Calculated properties

## amorphous-phase GeSe2, reaction Se-Se + HCl → Se-Cl + H-Se of one molecule with one Se-Se bond, typical homopolar bond of 2.35 Å, target Se with 1 Se and 1 Ge neighbours, departing Se with 1 Se and 1 Ge neighbours, making 96° with the bond
PBE0-D3(BJ) on r2SCAN+rVV10 geometries results
remark: a learned potential made the glass; the attacked bond doesn't fully break
computed HOMO–LUMO gap of the product cell at Γ: 2.56 eV

## amorphous-phase WO3, reaction W-O + HF → W-F + H-O of one molecule with one W-O bond, a single typical 1.94 Å bond between the attacked W (bound to 6 O) and the leaving O (bound to 2 W, bond angle 121°)
PBE0-D3(BJ) on r2SCAN+rVV10 geometries results
remark: a learned potential made the glass; its cells are open ones, with large voids; the attacked bond doesn't fully break
computed transition-state band gap at Γ: 4.41 eV
computed HOMO–LUMO gap of the product cell at Γ: 4.49 eV

## amorphous-phase Y2O3, reaction Y-O + HBr → Y-Br + H-O of one molecule with one Y-O bond, for one 2.2 Å bond chosen as representative, with 6 O around the Y under attack and 4 Y around the leaving O, at 104°, 106° and 134° to the bond
PBE0-D3(BJ) on r2SCAN+rVV10 geometries results
remark: a learned potential made the glass
computed HOMO–LUMO gap at Γ of the initial molecule-free cell: 5.94 eV

## hydrogenated amorphous SiCN with 21 atomic percent hydrogen (simulated as Si46N32C26H28), reaction Si-C + H2 → Si-H + H-C of one molecule with one Si-C bond, for cleavage of one typical Si–C bond of length 1.96 Å, Si center bound to 3 N and 1 C, departing C bound to 4 Si, angles at C of 111°, 122° and 127° to the bond
PBE0-D3(BJ) on r2SCAN+rVV10 geometries results
remark: the glass is a bond-switching model; this glass's gap and easiest reactions may be those of defects
computed HOMO–LUMO gap at Γ of the initial molecule-free cell: 4.64 eV
computed Eg(Γ) of the cell in the reactant complex: 4.64 eV
computed transition-state band gap at Γ: 4.62 eV
computed HOMO–LUMO gap of the product cell at Γ: 4.62 eV